Calculated properties

crystal; system; functional; remark; log10 of the uptake-rate selectivity for bare Si over Al2O3 at 400 °C; log10 of the uptake-rate selectivity for bare Si over Al2O3 at 500 °C; log10 of the uptake-rate selectivity for bare Si over Al2O3 at 600 °C
bare Si(100) in the p(2×2) buckled-dimer reconstruction relative to OH-terminated amorphous Al2O3 (7.2 groups/nm²); initial uptake of SiH3Cl with no inhibitor, precursor at 10 Pa; transition-state theory on r2SCAN+rVV10 (no better than guessing on published processes); "this method missed its lab check on sticking probabilities; first steps on ideal surfaces, not a film's selectivity; one patch of a glass that a learned potential made; the slab has a lower form; this approach missed its lab check on selectivity; uptake on Al2O3 may be too high"; 0.6; 0.6; 0.2